Q: What does r2SCAN give for Sc2Ni6Si in C2/m?
A: The heat of formation is -0.53 eV atom⁻¹.

Task: estimate the SevenNet-l3i5 (machine-learned potential) result for Ba$_{5}$Sr$_{4}$Mg in P4/mmm.
Answer: heat of formation -0.03 eV atom⁻¹

Task: estimate the TM result for Cd$_{4}$HgSeTe$_{4}$ in Cm (remark: doubtful: it includes the strain energy of another functional's geometry).
Answer: heat of formation -0.30 eV atom⁻¹

Q: What does r2SCAN give for β-YPS?
A: The heat of formation is -3.56 eV atom⁻¹.

Q: What does MACE-MPA-0 (machine-learned potential) give for Mg$_{2}$ZnBN$_{3}$ in P6$_{3}$/mmc?
A: The heat of formation is -0.76 eV atom⁻¹.

Task: estimate the PET-OMAD-S+D3(BJ) (machine-learned potential) result for Tl3Al3Se4Te2 in Cm.
Answer: heat of formation -0.26 eV atom⁻¹

Q: What does PBEsol give for Pt3Cu7 in C2/m?
A: The heat of formation is -0.12 eV atom⁻¹.

Q: What does PET-OMAD-S (machine-learned potential) give for HfZr$_{5}$Al$_{2}$N$_{2}$ in Amm2?
A: The heat of formation is -1.08 eV atom⁻¹.